Simulation summary

Formula	Case	Method	Remark	min. Ge-Si bond distance [Å]	Largest bonded Ge–Si distance [Å]	Germanium–boron bond distance to the adsorbate [Å]
bare Si0.5Ge0.5(100) slab with surface dimers buckled in a p(2 × 2) pattern	surface Ge atom (bonded to 3 Si, and to B of the adsorbate; 0.4 Å below the adsorbate-free surface's top heavy atom) beside reacted BF3 (split into BF2 (on Ge) and F (on Si)), θ = 0.82 nm⁻²	r2SCAN+rVV10	one random arrangement of the alloy; other products may be lower	2.40	2.46	2.06